Computed values

Formula & System & Functional & Remark & ¹⁷⁷Hf Fermi contact hyperfine interaction [MHz] & Axial part (A∥ − A$_{iso}$)/2 of the ¹⁷⁷Hf hyperfine tensor [MHz] \\
\hline
ferroelectric orthorhombic HfO$_{2}$ & Ti dopant on a Hf site, charge -2, spin 1, about C1 symmetry, nucleus: Hf with 7 O at 2.06 to 2.28 Å, 3.51 Å from the atom with the most spin & DD-PBE0 on HSE06 geometries & hardly checked against measurements for such a metal; the electron may be partly the host's own; the isotropic part lacks core polarization & 2.88 & 0.13 \\